First-principles data

| formula | symmetry | method | mixing energy relative to Ba₆S₅ and Ba₆Se₅ in the C2/m structure [meV atom⁻¹] |
|---|---|---|---|
| Ba₆SeS₄ | C2/m | SOGGA11 | 2.924 |